Compound & Symmetry & System & Functional & Remark & Result \\
\hline
C4H11NO2 & P21/c, monoclinic & at 1.5 GPa & rVV10 & doubtful: two programs disagree under rVV10 & reciprocal of the direction-averaged inverse hole effective mass 1.504 m0 \\
AlCuV & P4/nmm, tetragonal & (100) in-plane biaxial strain of -1% & WC & - & DOS within ~0.2 eV of EF 0.560 states/eV per atom \\
CaIn2SiO6 & Cc & at 6 GPa & PBEsol & - & V/N 12 Å3/atom \\
In5La4O13 & Pbam, orthorhombic & - & SevenNet-0 (machine-learned potential) & - & V/N 15 Å3/atom \\
CdPt5Co4 & P4/mmm, tetragonal & - & r²SCAN & - & DOS within ~0.2 eV of EF 0.721 states/eV per atom; near-EF spin polarization -60.70 %; maximum site-projected spin moment 2.210 μB; orbital magnetic moment μL of the most magnetic species 0.109 μB \\
PdMnFe2 & Fm-3m, cubic & at 20 GPa & PBEsol & doubtful & volume change -9.009 % \\
Au3Li2Ce & P4/mmm, tetragonal & - & SevenNet-l3i5 (machine-learned potential) & - & wavenumber of the lowest-lying optical phonon at the Brillouin zone centre (negative if imaginary) 45.42 cm-1 \\
HfPt6Ag & Cmmm & P4/mmm order & r²SCAN & - & length of lattice vector a 5.639 angstrom; cell length b 5.655 angstrom; c 7.959 angstrom; density 19.07 g/cc; mean nearest-neighbor separation 2.802 angstrom \\
AlNb4GeC2 & P-6m2, hexagonal & - & PET-OMat-S (machine-learned potential) & without LO-TO splitting & top zone-centre optical mode 623 cm-1 \\
Ag2B2SSe3 & C2, monoclinic & C2 ordering, 33% unlike pairs & PET-OMat-S (machine-learned potential) & - & E_form -0.1 eV atom⁻¹ \\
Al4W & I4/m, tetragonal & - & RPA@r2SCAN & - & E_form -0.1 eV atom⁻¹ \\
CuLuO3 & R-3c, rhombohedral & - & MS-B86bl & - & DOS within ~0.2 eV of EF 0.230 states/eV per atom \\